At the r²SCAN level, an As dangling bond (backed by two Ga and one As) with added F near the interface of Al2O3 on As-terminated GaAs(001) (1.2 Å into the GaAs from interface 2, the lower As-terminated (001) face of GaAs against Al2O3) (remark: one site in one model; the site was built around H, so may be tight; a lower structure may be missing; the passivant doesn't stay bonded at the defect; the defect moves or rebonds away from this site; its depth differs with its charge; not checked against measurements) shows a F binding energy, interstitial reference 8.9 Å into the GaAs (positive = bound), EF at the GaAs midgap of 1.42 eV and a binding energy (positive if bound) relative to interstitial F 8.9 Å into the GaAs, Fermi level at the CBM of GaAs of 1.42 eV.